Computed values

| Compound | System | Functional | Remark | Segregation energy from a substitutional site in bulk Rh (negative if bound) [eV] |
|---|---|---|---|---|
| Cl at the Σ5 (001) twist grain boundary in fcc Rh | substituting on the most open Rh site, one solute atom per 0.72 nm² | r2SCAN | this method missed its lab check | -1.25 |